am-InGaZnO4, O atom (of a hydroxyl; neighbours Zn at 1.93 Å (which has 4 O), In at 2.25 Å (5 O), In at 2.33 Å (4 O); H at 0.973 Å; 0.97 Å from the defect) at interstitial H (charge -1; as a hydroxyl; nearest metals Zn at 2.4 Å, Ga at 2.6 Å, In at 2.6 Å, In at 2.9 Å and Zn at 3.2 Å) / LAK on r²SCAN geometries (remark: such values missed their lab check; a learned potential made the glass; it may ionize in a larger cell; metals trap two of the electrons, and in HSE06 such forms are almost never as stable as charge +1; includes a lasting rearrangement of the glass) / ¹⁷O QCC (C_Q) -6.22 MHz / asymmetry ηQ of the quadrupole coupling tensor 0.48